TiNb3Co4 [P4/mmm] (-1% biaxial strain in the (001) plane) was studied in MACE-MPA-0 (machine-learned potential) (remark: doubtful: it relaxed to a cell whose proportions differ from the given one's by over 8%), where its mean atomic volume equals 14.1 Å3/atom.
VWGe$_{2}$Si$_{2}$ [P4/mmm, No. 123] (+1% (001) biaxial strain) was studied in r2SCAN meta-GGA, where its calculated E$_{g}$ equals 0.00 eV.
SnSiO$_{4}$ [Cmmm, No. 65] (under uniaxial strain of -1.6% in the [100] direction) was studied in rigid-ion Morse (force field), where its mean atomic volume equals 10.0 Å3/atom.
Within DFT (PBEsol), AuAgAl [R3m, No. 160] (applied [0001]–[11$\bar{2}$0] shear of +2.4%) is found to have a density of states N(E) averaged over approximately E$_{F}$ ± 0.2 eV of 0.251 states/eV per atom, a mean Fermi velocity ⟨v$_{F}$⟩ of 10.49 10⁵ m/s, an energy difference ΔE with respect to the unstrained lattice of 1.070 meV atom⁻¹ and a stress in shear of 0.931 GPa.